Calculated properties

At the DFT (PBEsol) level, the (100) surface of Ag3Zn4Al4 [P-1] (14.1 Å film) shows a work function of 4.38 eV.